DFT results

Crystal	Symmetry	System	Theory	Remark	Result
Nb9AlB17	#8	pair in the middle configuration	r²SCAN	-	N(E) within ~0.4 eV of E_F 0.336 states/eV per atom; pair interaction energy E_int (negative values indicate attraction) -0.470 eV
Zr2NbAu	#123	-	GGA-PBEsol	-	volume per atom 19.3 Å3/atom
Ag2Al7(11-20) slab	#162	d_slab = 5.1 Å	optB88-vdW	-	computed band-gap energy 0.00 eV
orthorhombic lanthanum copper oxide	-	barium dopant on a lanthanum site, 1 of 8 replaced	vdW-DF2	-	N(E) within ~0.4 eV of E_F 0.181 states/eV per atom
WZn6	#225	neutral zinc on the tungsten site, cell size N_atoms = 28	LDA	doubtful	N(E) within ~0.4 eV of E_F 0.373 states/eV per atom
NbTe5	#63	-	HSE06+D3(BJ)	-	N(E) within ~0.4 eV of E_F 0.379 states/eV per atom
CrAsSe	Pca21	neutral Cr vacancy, 24-atom cell, from the pure elements	HSE06	doubtful: it includes the strain energy of another functional's geometry	formation enthalpy 3.96 eV
Cd2Hg3Zn3S8	P-4	Al substituting for Zn (site 1 of 2), 1 in 6	r²SCAN	-	energy of substitution -0.16 eV
Ba3FeN3	#176	phosphorus dopant on a nitrogen site, 1 of 12 replaced	GGA-PBEsol	-	unit-cell parameter c 5.585 angstrom; average distance from the impurity site to its closest neighbour 2.090 angstrom; relative change in mean atomic volume 4.795 %
Na4MgZnCl4Br4	#71	-	WC	doubtful: it includes the strain energy of another functional's geometry	mixing energy relative to Na2MgCl2Br2 and Na2ZnCl2Br2 in the Cmmm structure 0.659 meV/atom
Ta4SnC2As	#187	neutral missing carbon atom, cell size N_atoms = 32	r2SCAN+SOC	-	N(E) within ~0.4 eV of E_F 0.373 states/eV per atom
RhNiP	#129	-	AM05	-	N(E) within ~0.4 eV of E_F 0.216 states/eV per atom
Ti2AgAl3	#156	-	EAM (force field)	-	bulk elastic modulus 81 GPa
dolomite-type BaB2SnO6	-	-	r²SCAN	-	a-axis lattice constant 5.047 angstrom; unit-cell parameter c 17.58 angstrom
Cd4Hg3Te7	#1	neutral missing mercury atom (site 3 of 3), vs. pure elements, 28 atoms/cell	GGA-PBEsol	-	formation enthalpy 1.74 eV
RuPtNi2(110) slab	#123	d_slab = 5.6 Å	HSE06	doubtful	N(E) within ~0.2 eV of E_F 0.665 states/eV per atom
Ba3Pt4Zn7	P-1	neutral Zn interstitial, 28-atom cell	GGA-PBEsol	-	N(E) within ~0.4 eV of E_F 0.443 states/eV per atom
ZnSnWO6	#163	-	GGA-PBEsol	-	volume per atom 11.2 Å3/atom
Ba2CaIn2Sb4	#12	neutral missing barium atom, cell size N_atoms = 36	MS1	-	N(E) within ~0.4 eV of E_F 0.193 states/eV per atom
MgVI4	-	neutral iodine on the vanadium site in a sheet, vs. pure elements, 36 atoms/cell	GGA-PBEsol	-	formation enthalpy 2.31 eV
PdAsO4(110) slab	#109	d_slab = 4.6 Å	LDA	-	computed band-gap energy 0.00 eV
ε-indium(II) selenide	-	niobium dopant on a selenium site (site 2 of 2), 1 of 16 replaced	HSE06	-	computed gap between the highest occupied and lowest unoccupied levels 0.176 eV
Sc5AlN6	#65	neutral interstitial hydrogen, cell size N_atoms = 24	r²SCAN	-	maximum atomic displacement in the host lattice 0.349 angstrom
chalcopyrite zinc silicon nitride	-	copper dopant on a zinc site, 1 of 10 replaced	SOGGA11	-	total spin moment per cell 1.001 Bohr magnetons; highest spin moment of any atom 0.500 Bohr magnetons
tungsten diarsenide	#12	-	HSE06	-	N(E) within ~0.4 eV of E_F 0.293 states/eV per atom
Cr23C6	#225	magnesium dopant on a chromium site (4-fold site), 1 of 23 replaced	r²SCAN	-	energy of substitution 1.37 eV
Cs3K2AuAs2	-	(11-20)-oriented slab, slab thickness of about 9 Å, indexed in the ordered cell, Au atoms nearest the surface replaced with Cu	GGA-PBEsol	doubtful: the gap is so narrow that the bands may be crossed or inverted	computed band-gap energy 0.11 eV
ScCoZn	#157	iridium dopant on a cobalt site (next to 6 Sc and 3 Zn), 1 of 9 replaced	GGA-PBEsol	-	N(E) within ~0.4 eV of E_F 0.734 states/eV per atom
BaAl2Te4	#125	rubidium dopant on a barium site, 1 of 4 replaced	r²SCAN	-	a-axis lattice constant 8.680 angstrom; unit-cell parameter c 6.769 angstrom; mean distance between the dopant and its 8 nearest neighbours 3.699 angstrom; relative change in mean atomic volume 1.055 %
Sc3Rh4Zn	R-3m	(10-10) surface, 6.4 Å film	r²SCAN	-	specific surface energy 2.01 J/m2
CaCoF5	C2/c	neutral Co interstitial, 28-atom cell, from the pure elements	r²SCAN	not the ground state; doubtful	formation enthalpy -1.82 eV
ordered Cd0.2Mg0.8O	#82	-	LDA	doubtful: it includes the strain energy of another functional's geometry	formation energy per atom -2.60 eV/atom